Calculated properties

CuAgGa2O4 in P3m1, 2 + 2 superlattice by DFT (LDA) => ρ 6.439 g/cm³, mean NN distance 1.898 Å, unit-cell parameter a 3.117 Å, c lattice constant 22.97 Å, average distance between Ag and its 4 nearest neighbours 2.266 Å, average distance between Cu and its 4 nearest neighbours 1.999 Å